[r2SCAN+U] FrCrF4 (P-62m, #189): mean electron mass = 1.70 electron masses
[r2SCAN shifted to the HSE06 gap + SOC] CsK4I5 (Immm, #71): onset of direct absorption at 1 per μm = 4.66 eV, theoretical onset above band gap = 0.03 eV, onset of direct absorption at 10 per μm = 5.51 eV, direct absorption at 589 nm = 0.00 per μm, efficiency of an ideal solar cell 0.5 μm thick by direct absorption = 0.0 %
[r2SCAN+rVV10] CsMnSb (P4/nmm, #129): field gradient Vzz (Cs) = -0.56 ×10²¹ V/m², field gradient's asymmetry (Cs) = 0.00, quadrupole coupling size (Cs) = 0.046 MHz, highest NQR line (Cs) = 0.010 MHz, field gradient Vzz (Mn) = 1.81 ×10²¹ V/m², field gradient's asymmetry (Mn) = 0.00
[DFT (r2SCAN)] VPd5Cu2 (Pbam, #55): electrons per atom (filled shells, V 3d) = 3.7, band centre from the Fermi level (filled shells, V 3d) = -2.14 eV, electrons per atom (filled shells, Pd 4d) = 9.4, band centre from the Fermi level (filled shells, Pd 4d) = -3.01 eV, electrons per atom (filled shells, Cu 3d) = 9.7, band centre from the Fermi level (filled shells, Cu 3d) = -2.47 eV